Computed values

intermetallic Ni₃AlZn₂Ga in C2/m was studied in BLYP (remark: doubtful: it includes the strain energy of another functional's geometry), where its energy of mixing ΔE_mix (reference states: Ni₃Zn₃Ga and Ni₃Al₃Ga, both in space group R3̄m) equals -3.432 meV/atom.